compound & space group & theory & result \\
\hline
triclinic Ag$_{16}$Hg$_{7}$PdGe$_{8}$S$_{32}$ & P1 & r²SCANh & calculated E$_{g}$ (with SOC) 1.00 eV; crystallographic density D$_{x}$ 5.50 g/cm³; E$_{hull}$ (compound itself excluded from the hull) 18 meV per atom \\
tetragonal lanthanum vanadate & - & r²SCAN & crystallographic density D$_{x}$ 4.63 g/cm³; E$_{hull}$ (compound itself excluded from the hull) -172 meV per atom; atomisation energy per atom 6.60 eV atom⁻¹ \\